Task: estimate the PBEsol result for Mn4Fe2Pt2PdNi (space group #107).
Answer: energy of formation -0.04 eV per atom